DFT results

Formula  Case  Theory  Result
the product complex of the gas-phase ligand exchange Rh(acac)(cod) + SiH2I2 → Rh(cod)I + SiH2IOC(CH3)(CHC(CH3)(O))  singlet; acac: acetylacetonate, cod: 1,5-cyclooctadiene  ωB97X-D3(BJ)  Si-O bond distance (bond that forms during the reaction) 1.72 angstrom; Si–O Mayer BO (bond made in the reaction) 1.58
the third transition state in the aqueous cleavage of the Si-O bond of Si(OH)F2-OSiH3 (a cluster model of SiO2) by acid hydrolysis with H3O⁺  4 further explicit waters, etchant at 1 mol/L, associative path; at this point: H transfer  B3LYP-D4/C-PCM  Si–O distance to the leaving group 1.801 angstrom; magnitude of the unstable-mode frequency 347 1/cm
initial intermediate of aqueous cleavage of the Si-O bond in Si(OSiH3)2(OH)-OH, a cluster model for SiO2, by H3PO4 together with H3O⁺  3 further explicit waters, etchant at 1 mol/L, its parts already together, associative path; at this point: adduct  B3LYP-D4/C-PCM  Si–O distance to the leaving group 1.672 angstrom
gas-phase proton-transfer reaction SiH(CH3)(OCH3)2 + CH3OH → SiH(OCH3)3 + CH4  -  ωB97X-D3(BJ)  length of the new silicon–oxygen bond in the first reaction product 1.64 angstrom; MBO of the newly formed Si–O bond in product 1 1.15; charge on Si in the first product from Hirshfeld population analysis 0.50 e; H-C distance (new bond, second product) 1.10 angstrom; Mayer bond order of the second product's new hydrogen–carbon bond 1.00
second intermediate of Si-O bond breaking in the aqueous etching of SiO2 by H3PO4 (modeled with the Si(OH)2F-OSi(OH)3 cluster)  no further explicit waters, etchant at 1 mol/L, associative path; at this point: adduct  B3LYP-D4/C-PCM  Si–O distance to the leaving group 2.045 angstrom
reactant adduct in the vapor-phase ligand-exchange step SiH2(OCH3)2 + AlH3 → SiH3OCH3 + AlH2(CH3O)  total electron spin 0  ωB97X-D3(BJ)  Si–O distance (bond broken in the reaction) 1.70 angstrom; MBO(Si–O) for the bond broken during the reaction 0.91; Al–H distance (bond broken in the reaction) 1.60 angstrom; MBO(Al–H) for the bond broken during the reaction 0.92; Si-H bond distance (bond that forms during the reaction) 3.01 angstrom; Si–H Mayer BO (bond made in the reaction) 0.04
the fourth transition state in the aqueous cleavage of the Si-O bond of Si-OH at a corner of the cage Si4O6, whose other corners bear H (a cluster model of SiO2) by water  3 further explicit waters, in pure water, associative path; at this point: Si-O breaks  B3LYP-D4/C-PCM  Si–O distance to the leaving group 2.326 angstrom; magnitude of the unstable-mode frequency 110 1/cm
transition state of the gas-phase ligand exchange Rh(acac)(cod) + SiCl4 → Rh(cod)Cl + SiCl3OC(CH3)(CHC(CH3)(O))  singlet path, step 2 of 2; acac: acetylacetonate, cod: 1,5-cyclooctadiene  ωB97X-D3(BJ)  Si-O bond distance (bond that forms during the reaction) 1.65 angstrom; Si–O Mayer BO (bond made in the reaction) 1.07
first transition state in the aqueous cleavage of the Si-O bond of Si(OH)3-OH by acid hydrolysis with H3O⁺  4 further explicit waters, etchant at 1 mol/L, associative path; at this point: Si-O forms and H transfer  B3LYP-D4/C-PCM  Si–O distance to the leaving group 1.755 angstrom; magnitude of the unstable-mode frequency 482 1/cm; silicon–oxygen separation along the forming bond 2.196 angstrom; angle θ between the incipient bond and the bond to the leaving group (LG) 177 degrees
aqueous NH3-assisted hydrolysis intermediate for Si-O bond scission in the SiO2 model cluster Si(OSiH3)3-OSiH3  3 further explicit waters, etchant at 1 mol/L, associative path; at this point: adduct  B3LYP-D4/C-PCM  Si–O distance to the leaving group 1.776 angstrom
second transition state in the aqueous cleavage of the Si-O bond of SiF3-OAl(OH)2(H2O) (a cluster model of a silicate of Al) by water (helped by H3PO4)  3 further explicit waters, etchant at 1 mol/L, associative path; at this point: Si-O forms and H transfer  B3LYP-D4/C-PCM  Si–O distance to the leaving group 1.706 angstrom; magnitude of the unstable-mode frequency 744 1/cm; silicon–oxygen separation along the forming bond 2.382 angstrom; angle θ between the incipient bond and the bond to the leaving group (LG) 85 degrees
first TS in the Si-O bond-breaking reaction of H2F3⁻(aq) with the SiO2 model cluster Si(OSiH3)3-OSiH3  3 further explicit waters, etchant at 1 mol/L, associative path; at this point: Si-F forms  B3LYP-D4/C-PCM  Si–O distance to the leaving group 1.644 angstrom; magnitude of the unstable-mode frequency 120 1/cm; silicon–fluorine separation along the forming bond 2.143 angstrom; angle θ between the incipient bond and the bond to the leaving group (LG) 81 degrees
fourth intermediate in the aqueous cleavage of the Si-N bond of SiF3-NHSiH3 (a cluster model of silicon nitride) by water (helped by H2SO4)  3 further explicit waters, etchant at 1 mol/L, its parts already together, associative path; at this point: adduct  B3LYP-D4/C-PCM  silicon–oxygen distance in the new bond 1.650 angstrom; bond angle between the newly attached and departing groups 88 degrees
first transition state in the aqueous cleavage of the Si-O bond of Si(OSiH3)(OH)2-OH (a cluster model of SiO2) by OH⁻  3 further explicit waters, etchant at 1 mol/L, associative path; at this point: Si-O forms  B3LYP-D4/C-PCM  Si–O distance to the leaving group 1.657 angstrom; magnitude of the unstable-mode frequency 178 1/cm; silicon–oxygen separation along the forming bond 2.398 angstrom; angle θ between the incipient bond and the bond to the leaving group (LG) 80 degrees
second transition state in the aqueous cleavage of the Si-O bond of Si(CH3)2(OH)-OH (a cluster model of a low-k organosilicate) by OH⁻  3 further explicit waters, etchant at 1 mol/L, associative path; at this point: Si-O breaks  B3LYP-D4/C-PCM  Si–O distance to the leaving group 2.324 angstrom; magnitude of the unstable-mode frequency 158 1/cm
the first transition state in the aqueous cleavage of the Si-O bond of Si(GeH3)3-OH (a cluster model of SiGe) by HF with H3O⁺  3 further explicit waters, etchant at 1 mol/L, its parts already together, associative path; at this point: Si-F forms and H transfer  B3LYP-D4/C-PCM  Si–O distance to the leaving group 1.842 angstrom; magnitude of the unstable-mode frequency 185 1/cm; silicon–fluorine separation along the forming bond 2.290 angstrom; angle θ between the incipient bond and the bond to the leaving group (LG) 176 degrees
the second intermediate in the aqueous cleavage of the Si-O bond of Si(OSiH3)3-OSiH3 (a cluster model of SiO2) by two HF  3 further explicit waters, etchant at 1 mol/L, its parts already together, associative path; at this point: adduct  B3LYP-D4/C-PCM  Si–O distance to the leaving group 1.644 angstrom; silicon–fluorine distance in the new bond 1.713 angstrom; bond angle between the newly attached and departing groups 94 degrees
first intermediate in the aqueous cleavage of the Si-O bond of Si(NH2)2(OH)-OSiH3 (a cluster model of silicon oxynitride) by HO2⁻ (keeping its O-O bond)  3 further explicit waters, etchant at 1 mol/L, associative path; at this point: adduct  B3LYP-D4/C-PCM  Si–O distance to the leaving group 1.806 angstrom
intermediate in the aqueous cleavage of the Si-O bond of Si(OH)3-OSi(NH2)3 (a cluster model of silicon oxynitride) by HF2⁻  3 further explicit waters, etchant at 1 mol/L, associative path; at this point: adduct  B3LYP-D4/C-PCM  Si–O distance to the leaving group 1.663 angstrom; silicon–fluorine distance in the new bond 1.785 angstrom; bond angle between the newly attached and departing groups 88 degrees
the first transition state in the aqueous cleavage of the Si-O bond of Si(OH)3-OB(OH)2 (a cluster model of borosilicate glass) by water (helped by NH3)  3 further explicit waters, etchant at 1 mol/L, associative path; at this point: Si-O forms and H transfer  B3LYP-D4/C-PCM  Si–O distance to the leaving group 1.690 angstrom; magnitude of the unstable-mode frequency 140 1/cm; silicon–oxygen separation along the forming bond 2.250 angstrom; angle θ between the incipient bond and the bond to the leaving group (LG) 176 degrees
second transition state in the aqueous cleavage of the Si-O bond of Si(OSiH3)(CH3)2-OSiH3 (a cluster model of a low-k organosilicate) by OH⁻ with N(CH3)4⁺  3 further explicit waters, etchant at 1 mol/L, its parts already together, associative path; at this point: Si-O breaks  B3LYP-D4/C-PCM  Si–O distance to the leaving group 2.322 angstrom; magnitude of the unstable-mode frequency 134 1/cm
second transition state for cleavage of the Si–O bond in the SiO2 cluster model SiF3-OSi(OH)3 by OH⁻ in water  6 further explicit waters, etchant at 1 mol/L, associative path; at this point: 2 H transfers  B3LYP-D4/C-PCM  Si–O distance to the leaving group 1.638 angstrom; magnitude of the unstable-mode frequency 786 1/cm
third transition state in the aqueous cleavage of the Si-O bond of Si(CH3)(OH)2-OSiH3 (a cluster model of a low-k organosilicate) by HF  2 further explicit waters, etchant at 1 mol/L, associative path; at this point: Si-O breaks  B3LYP-D4/C-PCM  Si–O distance to the leaving group 2.261 angstrom; magnitude of the unstable-mode frequency 120 1/cm
INT2 for Si–O bond cleavage in SiF3-OSi(OH)3 (SiO2 cluster model) by aqueous HF2⁻  no further explicit waters, etchant at 1 mol/L, associative path; at this point: adduct  B3LYP-D4/C-PCM  Si–O distance to the leaving group 2.068 angstrom